Computed values

Formula	Space group	System	Functional	Remark	Result
a-InGaO (In:Ga = 1:5)	-	O atom (of a hydroxyl; neighbours Ga at 1.86 Å (which has 4 O), In at 2.11 Å (6 O); H at 0.986 Å; 0.99 Å from the defect) at interstitial H (charge -1; as a hydroxyl; nearest metals Ga at 2.2 Å, Ga at 2.4 Å, In at 2.7 Å, In at 3.0 Å and Ga at 3.2 Å)	DFT-r2SCAN	such values missed their lab check; a learned potential made the glass; metals trap two of the electrons, and in HSE06 such forms are almost never as stable as charge +1; includes a lasting rearrangement of the glass	nuclear quadrupole coupling constant C_Q of ¹⁷O 5.80 MHz; asymmetry ηQ of the quadrupole coupling tensor 0.53
RhAl	Pm-3m	Ir on Rh's site	RPBE on r²SCAN geometries	not checked against measurements	Ir impurity formation energy, referenced to bulk Ir and bulk Rh 0.27 eV
SiO2(101) (α-cristobalite, 4.9 single silanols/nm²)	-	band of the bend of OH bonded to Si (mixed with the motion of the slab's own bonds; Si-O stretch of OH bonded to Si; the lower in wavenumber of 2 such; 2 modes per cell) at the reacting site after the step O-H* + HfCl4 → O-HfCl3* + HCl, 1.6 nm² per periodic cell	DFT-PBEsol	such values missed their lab check in r2SCAN+rVV10; the product may have lower forms; less sure, as it couples to atoms that were held	intensity-weighted band centre (harmonic) 847 1/cm
freestanding ZrO2 membrane with (111) faces and 6 cation layers, derived from the monoclinic P21/c polymorph	-	clean film with 2 Y on the Zr sublattice and 1 O vacancy per cell (A = 49 Å²), Y in the second-outermost cation layer	r²SCAN+rVV10	not checked against measurements	mean change on doping in the bond vectors of cation layer 1, counted from the face near the dopants 0.43 angstrom; mean change on doping in the bond vectors of cation layer 2, counted from the face near the dopants 0.35 angstrom; mean change on doping in the bond vectors of cation layer 3, counted from the face near the dopants 0.15 angstrom; mean change on doping in the bond vectors of cation layer 4, counted from the face near the dopants 0.08 angstrom; mean change on doping in the bond vectors of cation layer 5, counted from the face near the dopants 0.04 angstrom; mean change on doping in the bond vectors of cation layer 6, counted from the face near the dopants 0.02 angstrom
a-In–Ga–Zn–O with cation ratio In:Ga:Zn = 5:1:6	-	O atom (bonded to 3 In and 1 Zn; 2.69 Å from the defect) at interstitial H (charge -1; as H on metal; nearest metals Zn at 1.7 Å, Zn at 1.9 Å, In at 2.3 Å, Zn at 2.5 Å and Zn at 3.1 Å)	LAK on r²SCAN geometries	such values missed their lab check; a learned potential made the glass; usually not the lowest form at this charge; includes a lasting rearrangement of the glass; the sign means little, as η is near 1	nuclear quadrupole coupling constant C_Q of ¹⁷O -2.46 MHz
amorphous Ga-Zn oxide (Ga:Zn = 2:1)	-	O atom (bonded to 2 Ga and 1 Zn; 3.84 Å from the defect) at an O vacancy with one H 4.1 Å away (charge -1; as H on metal; the missing O was bonded to 2 Ga and 1 Zn; the metals nearest to the vacant site are Zn at 1.3 Å, Ga at 1.4 Å, Ga at 2.5 Å, Ga at 3.3 Å and Ga at 3.7 Å)	DFT-r2SCAN	such values missed their lab check; a learned potential made the glass; metals trap two of the electrons; includes a lasting rearrangement of the glass	nuclear quadrupole coupling constant C_Q of ¹⁷O 5.26 MHz; asymmetry ηQ of the quadrupole coupling tensor 0.19
Cl loss from adsorbed NiCl2 to give NiCl* and Cl* on the Al/Ni termination of NiAl(110) after preadsorption of 12.8 H atoms nm⁻²	-	slab cell with a surface area of 0.94 nm²	optB88-vdW//rev-vdW-DF2	this method puts whole depositions too far uphill; the layer rearranges into a higher form than its reference, and a lower one may exist	energy of reaction with all species adsorbed separately -0.07 eV
rutile (titanium dioxide)	-	Pd substitutional on Ti, charge +1, spin 1/2, about C1 symmetry, nucleus: O with 2 Ti at 1.93 to 1.97 Å and 1 Pd at 1.96 Å, 3.89 Å from the atom with the most spin	DFT-HSE06	a lower, rearranged state exists	a_iso(¹⁷O) 2.62 MHz; ¹⁷O anisotropic hfi parameter (A∥ − a)/2 -4.48 MHz; CQ(¹⁷O) -7.15 MHz; asymmetry of the EFG tensor 0.42; Voronoi spin population of the atom 0.002 electrons; p-orbital spin population in the atom's PAW sphere 0.001 electrons
a-GaZnO (Ga:Zn = 5:1)	-	Ga atom (bonded to 4 O at 1.80 to 1.89 Å) (the highest in coupling of 3 such), quenched structure 5, no defects	r²SCAN with semicore states	such values missed their lab check; a learned potential made the glass	⁷¹Ga C_Q -15.0 MHz
(111) surface of TiN with a full NH overlayer where the next nitrogen layer would lie	-	F atom (bonded to B; accepting an H bond from N; one of 3 alike) of intact adsorbed BF3, adsorbed at a surface density of 1.08 × 10¹⁴ per cm²	r²SCAN on r²SCAN+rVV10 geometries	an idealized termination	atoms-in-molecules (AIM) charge on F in the ground state -0.85 e; final-state partial charge on F from Bader analysis, including the charge of the core hole -0.03 e; change in adsorbate Bader electron population from the ground state to the core-hole state (overestimates electron transfer) 0.20; range of initial-state F 1s core-level shifts among like atoms (max − min) 0.13 eV
Si-Si scission by OH⁻(aq) (Si model cluster: SiH(SiH3)2-SiH3)	-	microsolvated with 1 extra H2O, 1 mol·L⁻¹ etchant, associative (via adduct)	PBE0-D3(BJ)/SMD//B3LYP-D4	this method missed its lab check; with so few waters the barrier may be far off	effective activation Gibbs energy at 25 °C (maximum rise above the lowest preceding minimum, reactants included) 38.6 kJ/mol; log10(k_Eyring/s⁻¹) per bond at 25 °C with 1 mol/L etchant 6.0
a free-standing (010) film of 6 cation layers cut from polar orthorhombic (Pca21) HfO2	-	polar axis c, bare	one-shot HSE06 on r²SCAN+rVV10 orbitals and geometries	not checked against measurements; it may have no barrier to the lower form; only metastable	E_surf (mean of both faces) 1.93 J/m^2; energy with respect to the bulk monoclinic (P21/c) phase 601.4 meV per cation